First-principles data

Al4Sb3As (P-43m, #215), F in an interstitial position, an ordered alloy by DD-RSH-CAM => distance between F and its nearest neighbor Al in the +1 charge state 1.72 Å, distance between F and its nearest neighbor Al in the -1 charge state 1.88 Å